YGaAlN3 (Cm, monoclinic) by revPBE -> formation enthalpy -1.15 eV per atom
In2Si2O7 (C2/m) by PBE+D3(BJ) (remark: doubtful: it includes the strain energy of another functional's geometry) -> formation enthalpy -2.24 eV per atom
periclase (magnesium oxide) by MACE-MPA-0 (machine-learned potential) -> formation enthalpy -2.83 eV per atom [measured: formation enthalpy = -602 kJ/mol, or -3.12 eV/atom (298 K)]
ZrSiO4 (zirconium silicate) (P2, monoclinic) by r2SCAN+D3(BJ)-ATM (remark: doubtful: it includes the strain energy of another functional's geometry) -> formation enthalpy -3.20 eV per atom [measured: ZrSiO4 (zircon, I41/amd): formation enthalpy = -2033.4 kJ/mol (298 K)]